Simulation summary

[r²SCAN+rVV10] rock salt-type GaN:B (2.08% of cations), fully relaxed Ga47BN48 supercell, one special quasi-random structure (remark: this method missed its lab check): ΔE vs. wurtzite (B4) = 886.9 meV per formula unit
[r²SCAN+rVV10] rock salt-type ZnO:Cd (41.7% of cations), fully relaxed Zn28Cd20O48 supercell, one special quasi-random structure (remark: this method missed its lab check): ΔE vs. wurtzite (B4) = 59.0 meV per formula unit
[GGA-PBEsol] zinc blende Al0.75Sc0.25N doped with 12.5% B on the cation sites, fully relaxed Al30Sc12B6N48 supercell, one special quasi-random structure (remark: not checked against measurements): ΔE vs. wurtzite (B4) = 76.7 meV per formula unit
[GGA-PBEsol] zinc blende Ga0.75Sc0.25N doped with 16.7% B on the cation sites, fully relaxed Ga28Sc12B8N48 supercell, one special quasi-random structure (remark: not checked against measurements): ΔE vs. wurtzite (B4) = 31.1 meV per formula unit
[r²SCAN] layered hexagonal (held flat) AlN with Hf on 6.25% of the cation sites and compensating vacancies on 2.08% of the cation sites, stress-free, one quasi-random Al44Hf3N48 cell (remark: not checked against measurements): ΔE vs. wurtzite (B4) = 186.4 meV per formula unit
[r²SCAN+rVV10] layered hexagonal (held flat) AlN with Sc on 45.8% of the cation sites, stress-free, one quasi-random Al26Sc22N48 cell (remark: not checked against measurements): ΔE vs. wurtzite (B4) = 22.2 meV per formula unit
[r²SCAN] AlN in the NaCl (B1) structure containing 8.33% calcium and 8.33% zirconium on the metal sites, fully relaxed Al40Ca4Zr4N48 supercell, one special quasi-random structure (remark: the same calculation in r2SCAN+rVV10 missed its lab check): ΔE vs. wurtzite (B4) = 325.3 meV per formula unit
[r²SCAN] cubic (B1) Al0.67Sc0.33N with 8.33% cation-site Ca and 8.33% anion-site O substitution, fully relaxed Al28Sc16Ca4N44O4 supercell, one special quasi-random structure (remark: the same calculation in r2SCAN+rVV10 missed its lab check): ΔE vs. wurtzite (B4) = 170.6 meV per formula unit
[r²SCAN] magnesium and titanium co-doped AlN, hexagonal BN-like polymorph with planarity enforced, 4.17% and 4.17% of cation sites respectively, fully relaxed Al44Mg2Ti2N48 supercell, one special quasi-random structure (remark: not checked against measurements): ΔE vs. wurtzite (B4) = 186.3 meV per formula unit
[GGA-PBEsol] zinc-blende-type GaN alloyed with Mg and Ti at cation fractions of 4.17% and 4.17%, respectively, fully relaxed Ga44Mg2Ti2N48 supercell, one special quasi-random structure (remark: not checked against measurements): ΔE vs. wurtzite (B4) = 22.4 meV per formula unit
[DFT-LDA] zinc blende AlN doped with 33.3% Y on the cation sites, fully relaxed Al32Y16N48 supercell, one special quasi-random structure (remark: not checked against measurements): ΔE vs. wurtzite (B4) = 97.9 meV per formula unit
[DFT-LDA] rock salt AlN with Mg on 12.5% of the cation sites and Mo on 4.17% of the cation sites, stress-free, one quasi-random Al40Mg6Mo2N48 cell (remark: the same calculation in r2SCAN+rVV10 missed its lab check): ΔE vs. wurtzite (B4) = 83.9 meV per formula unit
[HSE06 on r²SCAN+rVV10 geometries] AlN in the NaCl (B1) structure containing 16.7% calcium and 8.33% vanadium on the metal sites, fully relaxed Al36Ca8V4N48 supercell, one special quasi-random structure (remark: the same calculation in r2SCAN+rVV10 missed its lab check): ΔE vs. wurtzite (B4) = 300.4 meV per formula unit
[HSE06 on r²SCAN+rVV10 geometries] zinc blende Al0.67Sc0.33N doped with 4.17% B on the cation sites, fully relaxed Al30Sc16B2N48 supercell, one special quasi-random structure (remark: not checked against measurements): ΔE vs. wurtzite (B4) = 113.6 meV per formula unit
[r²SCAN+rVV10] zinc blende GaN with Er on 4.17% of the cation sites, stress-free, one quasi-random Ga46Er2N48 cell (remark: not checked against measurements): ΔE vs. wurtzite (B4) = 19.6 meV per formula unit
[r²SCAN+rVV10] zinc blende Al0.67Sc0.33N doped with 8.33% Gd on the cation sites, fully relaxed Al28Sc16Gd4N48 supercell, one special quasi-random structure (remark: not checked against measurements): ΔE vs. wurtzite (B4) = 128.4 meV per formula unit
[r²SCAN] AlN in the NaCl (B1) structure containing 16.7% zinc and 16.7% titanium on the metal sites, fully relaxed Al32Zn8Ti8N48 supercell, one special quasi-random structure (remark: the same calculation in r2SCAN+rVV10 missed its lab check): ΔE vs. wurtzite (B4) = 290.8 meV per formula unit
[DFT-LDA] zinc blende Al0.75Sc0.25N doped with 16.7% Ga on the cation sites, fully relaxed Al28Sc12Ga8N48 supercell, one special quasi-random structure (remark: not checked against measurements): ΔE vs. wurtzite (B4) = 85.1 meV per formula unit
[HSE06 on r²SCAN+rVV10 geometries] layered hexagonal (held flat) Al0.83Sc0.17N with Gd on 16.7% of the cation sites, stress-free, one quasi-random Al32Sc8Gd8N48 cell (remark: not checked against measurements): ΔE vs. wurtzite (B4) = 171.0 meV per formula unit
[GGA-PBEsol] zinc blende AlN with Zn on 12.5% of the cation sites and Mo on 4.17% of the cation sites, stress-free, one quasi-random Al40Zn6Mo2N48 cell (remark: not checked against measurements): ΔE vs. wurtzite (B4) = 23.5 meV per formula unit
[r²SCAN+rVV10] zinc and silicon co-doped GaN, hexagonal BN-like polymorph with planarity enforced, 25% and 25% of cation sites respectively, fully relaxed Ga24Zn12Si12N48 supercell, one special quasi-random structure (remark: not checked against measurements): ΔE vs. wurtzite (B4) = 495.4 meV per formula unit
[GGA-PBEsol] zinc blende GaN with In on 50% of the cation sites, stress-free, one quasi-random Ga24In24N48 cell (remark: not checked against measurements): ΔE vs. wurtzite (B4) = 11.2 meV per formula unit
[r²SCAN+rVV10] layered hexagonal (held flat) AlN with Lu on 50% of the cation sites, stress-free, one quasi-random Al24Lu24N48 cell (remark: not checked against measurements): ΔE vs. wurtzite (B4) = 109.5 meV per formula unit
[GGA-PBEsol] zinc-blende-type AlN alloyed with Mg and Sn at cation fractions of 4.17% and 4.17%, respectively, fully relaxed Al44Mg2Sn2N48 supercell, one special quasi-random structure (remark: not checked against measurements): ΔE vs. wurtzite (B4) = 51.8 meV per formula unit